First-principles data

Task: estimate the r2SCAN result for orthorhombic Sr3As4S9 (Pna2_1).
Answer: enthalpy of formation -1.0 eV per atom

Q: What does r2SCAN give for NiCu3Au2 (Cmmm)?
A: The average Bader charge of Ni is 0.02 e, the average Bader charge of Cu is 0.24 e and the average Bader charge of Au is -0.37 e.

Q: What does r2SCAN give for Mg2Au4Zn3 (C2/m)?
A: The unscreened plasma frequency is 7.52 eV, the r.m.s. Fermi speed is 11.8 ×10⁵ m/s, the bulk resistivity × electron mean free path is 10.6 ×10⁻¹⁶ Ω m², the min. plasma freq. is 7.28 eV, the maximum plasma energy ħω_p is 7.79 eV and the electrical resistivity times electron mean free path (ρ·λ) for transport along the best axis is 9.72 ×10⁻¹⁶ Ω m².

Q: What does r2SCAN+SOC give for tetragonal V2AuSn (I4/mmm)?
A: The orbital magnetic moment of vanadium with spins along c is -0.031 Bohr magnetons and the orbital magnetic moment of vanadium with spins along the a axis is -0.031 Bohr magnetons.

Task: estimate the r2SCAN result for cubic Pr3Ni6Ga2 (Im-3m).
Answer: electron population outside the atomic regions per formula unit 0.05

Q: What does r2SCAN+rVV10 give for C18H15F3O2S2 (P-1)?
A: The E_above_hull is 206 meV atom⁻¹, the atomisation energy per atom is 4.99 eV per atom and the mass per unit volume is 1.57 g/cm^3.

Task: estimate the r2SCAN+rVV10 result for monoclinic CeCI (C2/m).
Answer: computed lowest direct bandgap 0.22 eV and computed E_g (with SOC) 0.06 eV

Q: What does r2SCAN give for cubic V2CrMn (Fm-3m)?
A: The total magnetic moment per atom is 0.1 μ_B/atom.

Task: estimate the r2SCAN result for LaSc4Ga5 (P4/mmm).
Answer: n(La 5d) per atom summed over filled states 2.3, DOS-weighted average of E − E_F over occupied La 5d states -2.05 eV, n(La 4f) per atom summed over filled states 0.2, DOS-weighted average of E − E_F over occupied La 4f states -1.09 eV, n(Sc 3d) per atom summed over filled states 1.9 and DOS-weighted average of E − E_F over occupied Sc 3d states -1.95 eV

Task: estimate the r2SCAN+U result for Cu2Co(AsO4)2 (P-1).
Answer: elastic constant C45 -8.7 GPa, elastic constant C46 8.2 GPa and elastic constant C56 -13.8 GPa

Task: estimate the r2SCAN+U result for orthorhombic KNa2FeO3 (Pnma).
Answer: valence-band separation E_v1 − E_v2 within the VBM spin channel 0.00 eV

Q: What does r2SCAN give for rhombohedral MgAl3Ge3 (R-3)?
A: The Im ε_inter at ħω = 3 eV is 20 and the Im ε_inter at ħω = 5 eV is 8.7.

Task: estimate the r2SCAN result for MgZn2-type ZrFe2.
Answer: unscreened plasma frequency 3.18 eV, r.m.s. Fermi speed 3.19 ×10⁵ m/s, bulk resistivity × electron mean free path 16.4 ×10⁻¹⁶ Ω m², min. plasma freq. 2.91 eV, maximum plasma energy ħω_p 3.67 eV and electrical resistivity times electron mean free path (ρ·λ) for transport along the best axis 12.0 ×10⁻¹⁶ Ω m²

Q: What does r2SCAN give for Y4RuRh2 (I4/mmm)?
A: The distance between the nearest yttrium and rhodium atoms is 2.95 Å and the distance between the nearest yttrium and ruthenium atoms is 2.95 Å.

Task: estimate the r2SCAN result for orthorhombic ScFe2GeC (Cmcm).
Answer: volume per atom 13 Å³/atom

Q: What does r2SCAN+rVV10 give for monoclinic C4H3FN2O2 (P2_1/c)?
A: The enthalpy of formation is -0.6 eV per atom.

Task: estimate the r2SCAN+rVV10 result for monoclinic Cs2KTl3Br6 (C2/m).
Answer: average atomic basin volume of cesium from Bader analysis 37.2 Å^3, average atomic basin volume of potassium from Bader analysis 22.6 Å^3, average atomic basin volume of thallium from Bader analysis 33.5 Å^3 and average atomic basin volume of bromine from Bader analysis 42.3 Å^3

Q: What does r2SCAN give for orthorhombic Ca3Ag3P (Cmcm)?
A: The Im ε_inter at ħω = 0.5 eV is 25, the Im ε_inter at ħω = 0.75 eV is 27, the Im ε_inter at ħω = 1 eV is 22, the Im ε_inter at ħω = 1.25 eV is 18, the Im ε_inter at ħω = 1.5 eV is 15 and the Im ε_inter at ħω = 2 eV is 14.

Task: estimate the r2SCAN result for orthorhombic LaY5Rh6 (Immm).
Answer: unscreened free-electron (Drude) plasma energy 4.03 eV, smallest principal Drude plasma energy ħω_p 3.73 eV, lowest plasmon energy ħω_pl 11.37 eV, −ε′/ε″ (633 nm) 0.39, opaque-surface solar absorptance α_sol 41 % and daylight transmittance of a 10 nm film 43 %

Q: What does r2SCAN+U give for monoclinic SrMnTi(PO4)3 (Cc)?
A: The effective DOS N_v (T = 300 K) is 4.8e+19 cm⁻³, the valence-band separation E_v1 − E_v2 within the VBM spin channel is 0.42 eV and the absolute energy difference between the majority- and minority-spin VBMs is 0.87 eV.

Task: estimate the r2SCAN+rVV10 result for orthorhombic Pb2HfS4 (Pbam).
Answer: effective electron mass in the c direction 0.42 mₑ, conduction-band effective mass along a 1.3 mₑ and electron effective mass along the b axis 1.4 mₑ

Q: What does r2SCAN give for orthorhombic Sc5Rh2In4 (Pbam)?
A: The Rh-site V_zz is 11.3 ×10²¹ V/m² and the rhodium electric field gradient (EFG) asymmetry parameter is 0.62.

Q: What does r2SCAN give for orthorhombic NbCoRhPd (Pmmm)?
A: The n(Nb 4d) per atom summed over filled states is 4.1, the DOS-weighted average of E − E_F over occupied Nb 4d states is -3.26 eV, the n(Co 3d) per atom summed over filled states is 7.7, the DOS-weighted average of E − E_F over occupied Co 3d states is -2.19 eV, the n(Rh 4d) per atom summed over filled states is 8.3 and the DOS-weighted average of E − E_F over occupied Rh 4d states is -3.17 eV.

Q: What does r2SCAN+rVV10 give for monoclinic C14H8S4 (dibenzotetrathiafulvalene) (P2/c)?
A: The volume per atom is 12 Å³/atom.